First-principles data

Calculations on the (0001) surface of α-quartz GeO2 [P3221] (5.7 Å film) with DFT (PBE) yield an electron affinity (EA) of 5.99 eV. Calculations on an ultrathin sheet of S1 Te3 W2 with DFT (PBE) (remark: doubtful) yield an IP of 4.61 eV.